Calculated properties

crystal  space group  functional  average volume per atom [Å^3/atom]
tetragonal Pr2Zn7Al  P-4m2  PBEsol  18.5
KLiZnO2  C2/m  r2SCAN+rVV10  12.5